Hf4CoP [P4/mcc] by r2SCAN => root-mean-square displacement of Hf along one axis at 298 K 0.073 Å, root-mean-square displacement of Co along one axis at 298 K 0.080 Å, root-mean-square displacement of P along one axis at 298 K 0.082 Å
η2-AlCu, calculated at 300 K by r2SCAN (remark: metallic, and in good metals electrons carry most of the heat; the lattice part leaves out scattering by electrons, so may be too high) => electron thermal conductivity ke at 300 K (WF law) 150 W m⁻¹ K⁻¹, κ_lat (a axis) 4.4 W m⁻¹ K⁻¹, lattice thermal conductivity κl in the b direction 5.7 W m⁻¹ K⁻¹, κph ∥ c 4.4 W m⁻¹ K⁻¹
orthorhombic bismuth metasilicate [Cmc21, no. 36] by r2SCAN => root-mean-square displacement of Bi along one axis at 0 K 0.032 Å, root-mean-square displacement of Si along one axis at 0 K 0.041 Å, root-mean-square displacement of O along one axis at 0 K 0.061 Å
GaAg2SrF8 [P2/m, no. 10] by r2SCAN (remark: has imaginary modes) => largest imaginary phonon frequency -42 cm⁻¹, max. phonon frequency 534 cm⁻¹, highest LO phonon frequency at Γ 534 cm⁻¹